1. Ni₂Ir [P3̄m1]: r²SCAN resistivity times mean free path along worst axis 7.76 ×10⁻¹⁶ Ω m², spin polarisation of current 21 %
2. MoPd3 [I4/mmm]: r²SCAN states at the Fermi level 0.67 per eV per atom
3. Zr₂TiNbN [P4/mmm]: r²SCAN unscreened plasma energy of free electrons 4.38 eV, least unscreened plasma energy over polarisations 4.25 eV, lowest plasmon 17.92 eV, plasmonic quality −ε1/ε2 at 633 nm 0.04, sunlight absorbed by an opaque piece 40 %, daylight through a 10 nm film 23 %
4. K₃V₂Cl₇ [I4/mmm]: r²SCAN+U+rVV10 shifted to the HSE06 gap onset of direct absorption at 1 per μm 4.33 eV, calculated onset above band gap 0.32 eV, onset of direct absorption at 10 per μm 5.59 eV, direct absorption at 589 nm 0.00 per μm, efficiency of an ideal solar cell 0.5 μm thick by direct absorption 0.0 %
5. V₂Ni₆Pd [C2/m]: r²SCAN net magnetic moment 0.00 μB/atom
6. CaRh₃Ga₂ [P6/mmm]: r²SCAN bulk modulus 141 GPa
7. SrMgGa3 [Cmcm]: r²SCAN mean Bader basin volume (Sr) 19.7 Å³, mean Bader basin volume (Mg) 9.0 Å³, mean Bader basin volume (Ga) 29.4 Å³
8. 15R-silicon carbide [R3m]: r²SCAN elastic constant (C11) 525 GPa, elastic constant (C12) 109 GPa, elastic constant (C13) 51.4 GPa, elastic constant (C33) 575 GPa, elastic constant (C44) 174 GPa, elastic constant (C14) 11.0 GPa
9. CsPaOsO₆ [Imma]: r²SCAN states at the Fermi level per eV per atom of its element (Pa 6d) 0.15, states at the Fermi level per eV per atom of its element (Pa 5f) 0.33, states at the Fermi level per eV per atom of its element (Os 5d) 2.28, states at the Fermi level per eV per atom of its element (O 2p) 0.35
10. ZrRh₅Si [P4/mmm]: r²SCAN shear modulus 101 GPa, Young's modulus 264 GPa, Poisson ratio 0.30, density 10.1 g/cm³, hydrostatic bulk modulus 225 GPa, universal anisotropy index 0.19
11. TlGeON [Pca2₁]: r²SCAN+rVV10 shifted to the HSE06 gap refractive index at 589 nm (along a) 2.42, refractive index at 589 nm (along b) 2.46, refractive index at 589 nm (along c) 2.49
12. Sc₄In₃Ga [P4/mmm]: r²SCAN formation energy -0.57 eV/atom